Q: What does r²SCAN give for cubic potassium tungsten oxide KW2O6 (space group Fm-3m)?
A: The density is 7.27 g/cm^3, the decomposition energy ΔEd (compound minus competing phases) is 30 meV/atom, the atomization energy per atom is 6.10 eV atom⁻¹ and the total density of states (TDOS) at EF is 0.15 per eV per atom.

Task: estimate the r²SCAN result for rhombohedral S3SbTl3 (space group R3m).
Answer: density 6.80 g/cm^3, decomposition energy ΔEd (compound minus competing phases) 56 meV/atom and atomization energy per atom 2.89 eV atom⁻¹

In experiments on Ba2ZnS3 (Pnma), the density is 4.5 g/cm³ (orthorhombic, experimental).
Q: What does r²SCAN give for orthorhombic barium zinc sulfide Ba2ZnS3 (space group Pnma)?
A: The density is 4.49 g/cm^3, the decomposition energy ΔEd (compound minus competing phases) is -16 meV/atom and the atomization energy per atom is 4.36 eV atom⁻¹.

Q: What does r²SCAN give for BiHg2Cl5 (space group Pmc21)?
A: The density is 5.06 g/cm^3, the decomposition energy ΔEd (compound minus competing phases) is 79 meV/atom and the atomization energy per atom is 2.06 eV atom⁻¹.